First-principles data

intermetallic AgZn$_7$Ga$_4$ (P$\bar{3}$m1, trigonal), point defect Li$_{\mathrm{Ag}}$, substituted fraction x = 1/4; DFT (r2SCAN); cell parameter a 2.890 Å; unit-cell parameter c 25.80 Å; mean dopant–neighbour distance over the 12 closest atoms 2.803 Å; relative change in mean atomic volume -0.478 %
alpha-GeSe (Pnma, orthorhombic), point defect Pt$_{\mathrm{Ge}}$, dopant: Pt, 12.5%; r²SCAN+rVV10; cell parameter a 10.66 Å; cell parameter along the b axis 3.954 Å; unit-cell parameter c 4.378 Å; mean dopant–neighbour distance over the 3 closest atoms 2.429 Å; relative change in mean atomic volume -3.007 %
VCo2Ga (Fm-3m), Zn substituting for Co, 1 in 16; DFT-PBEsol; cell parameter a 5.703 Å; mean dopant–neighbour distance over the 8 closest atoms 2.519 Å; relative change in mean atomic volume 1.025 %
Cs2NbSeCl5 (I4mm); DFT (r2SCAN); cell parameter a 7.412 Å; unit-cell parameter c 10.53 Å
In$_3$GaTe$_3$S (Cm, monoclinic); rev-vdW-DF2; cell parameter a 7.248 Å; cell parameter along the b axis 4.192 Å; unit-cell parameter c 17.17 Å; density 5.330 g/cc; nearest-neighbor distance averaged over all atoms 2.712 Å; mean interatomic distance between tellurium and its 3 nearest neighbouring atoms 2.796 Å
intermetallic TiAl$_7$ (C2/m, monoclinic); DFT-PBEsol; cell parameter a 4.979 Å; cell parameter along the b axis 2.874 Å; unit-cell parameter c 18.26 Å
Nb5Se4 (I4/m), Re substituting for Nb (7-fold site), 1 in 15; DFT (r2SCAN); cell parameter a 9.899 Å; unit-cell parameter c 3.462 Å; mean dopant–neighbour distance over the 7 closest atoms 2.668 Å; relative change in mean atomic volume -0.492 %
tetradymite-type Sb$_2$SeTe$_2$, point defect Ga$_{\mathrm{Sb}}$, substituted fraction x = 1/14; r²SCAN+D3(BJ); cell parameter a 4.177 Å; unit-cell parameter c 30.46 Å; mean dopant–neighbour distance over the 6 closest atoms 2.780 Å; relative change in mean atomic volume -1.317 %
2H-ZnSe, point defect Ta$_{\mathrm{Zn}}$, dopant: Ta, 12.5%; DFT (r2SCAN); cell parameter a 4.035 Å; unit-cell parameter c 6.594 Å; mean dopant–neighbour distance over the 4 closest atoms 2.572 Å; relative change in mean atomic volume 2.316 %
Mg5Y3 (Cmmm), Li substituting for Mg (site 3 of 3), 1 in 20; DFT (r2SCAN); cell parameter a 7.666 Å; cell parameter along the b axis 10.57 Å; unit-cell parameter c 5.215 Å; mean dopant–neighbour distance over the 14 closest atoms 3.459 Å; relative change in mean atomic volume -0.299 %
D019 WCo$_3$ (P6$_3$/mmc, hexagonal), point defect Bi$_{\mathrm{Co}}$, substituted fraction x = 1/18; DFT (r2SCAN); cell parameter a 5.142 Å; unit-cell parameter c 4.195 Å; mean dopant–neighbour distance over the 12 closest atoms 2.678 Å; relative change in mean atomic volume 5.221 %
In$_6$Se$_5$S (P3m1, trigonal), point defect P$_{\mathrm{S}}$, substituted fraction x = 1/4; r²SCAN+D3(BJ); cell parameter a 4.015 Å; unit-cell parameter c 24.93 Å; mean dopant–neighbour distance over the 3 closest atoms 2.520 Å; relative change in mean atomic volume -0.026 %
NaBi2TaO6 (R3), W substituting for Ta, 1 in 4; DFT (r2SCAN) (remark: doubtful: the run may have ended in a false, metastable or unconverged electronic or spin state); cell parameter a 5.814 Å; unit-cell parameter c 14.61 Å; mean dopant–neighbour distance over the 6 closest atoms 1.985 Å; relative change in mean atomic volume -0.457 %
Cu$_3$SbS$_4$ (Pmn2$_1$, orthorhombic), point defect Al$_{\mathrm{Cu}}$ (site 2 of 2), substituted fraction x = 1/12; DFT (r2SCAN); cell parameter a 7.559 Å; cell parameter along the b axis 6.559 Å; unit-cell parameter c 6.338 Å; mean dopant–neighbour distance over the 4 closest atoms 2.273 Å; relative change in mean atomic volume 1.485 %
ScAgTe$_2$ (scandium silver telluride) (R3m, rhombohedral); DFT (r2SCAN); cell parameter a 4.260 Å; unit-cell parameter c 22.35 Å
AuAg6In2 (C2/m); DFT (r2SCAN); cell parameter a 9.481 Å; cell parameter along the b axis 4.137 Å; unit-cell parameter c 8.945 Å; density 10.86 g/cc; nearest-neighbor distance averaged over all atoms 2.906 Å; β (conventional cell) 110.6 °
ordered Sr$_{0.5}$Ca$_{0.5}$O (P4/mmm, tetragonal), point defect P$_{\mathrm{O}}$ (next to 2 Ca and 4 Sr), substituted fraction x = 1/16; DFT (r2SCAN); cell parameter a 3.598 Å; unit-cell parameter c 5.051 Å; mean dopant–neighbour distance over the 6 closest atoms 2.721 Å; relative change in mean atomic volume 4.889 %
Hf$_5$Si$_3$ (hafnium silicide) (P6$_3$/mcm, hexagonal), point defect K$_{\mathrm{Hf}}$ (15-fold site), substituted fraction x = 1/20; DFT (r2SCAN); cell parameter a 7.885 Å; unit-cell parameter c 5.557 Å; mean dopant–neighbour distance over the 15 closest atoms 3.284 Å; relative change in mean atomic volume 2.204 %
La$_2$Ni$_3$AlGe$_4$ (lanthanum nickel aluminum germanide) (C222, orthorhombic), point defect As$_{\mathrm{Ge}}$ (site 1 of 3), substituted fraction x = 1/12; DFT (r2SCAN); cell parameter a 5.909 Å; cell parameter along the b axis 5.910 Å; unit-cell parameter c 10.14 Å; mean dopant–neighbour distance over the 4 closest atoms 2.386 Å; relative change in mean atomic volume 0.131 %
SrAuSi (P-3m1), Ba substituting for Sr, 1 in 18; DFT (r2SCAN); cell parameter a 4.275 Å; unit-cell parameter c 9.371 Å; mean dopant–neighbour distance over the 12 closest atoms 3.448 Å; relative change in mean atomic volume 0.611 %
intermetallic AgAu$_5$ (P$\bar{1}$, triclinic); DFT-PBEsol (remark: doubtful: the k-mesh, or the interpolation on it, may be too coarse); cell parameter a 2.902 Å; cell parameter along the b axis 5.733 Å; unit-cell parameter c 6.440 Å
SrNbIr (P4/nmm); DFT (r2SCAN); cell parameter a 4.560 Å; unit-cell parameter c 7.347 Å; density 8.102 g/cc; nearest-neighbor distance averaged over all atoms 2.869 Å; minimum interatomic distance 2.573 Å
Tl$_2$Sn$_2$S$_3$ (thallium tin sulfide) (C2/c, monoclinic), point defect Ge$_{\mathrm{Sn}}$, substituted fraction x = 1/8; DFT (r2SCAN); cell parameter a 14.46 Å; cell parameter along the b axis 8.105 Å; unit-cell parameter c 7.090 Å; mean dopant–neighbour distance over the 4 closest atoms 2.659 Å; relative change in mean atomic volume -0.735 %
intermetallic LaIr$_3$Zn$_2$ (P6/mmm, hexagonal); DFT (r2SCAN); cell parameter a 5.480 Å; unit-cell parameter c 4.013 Å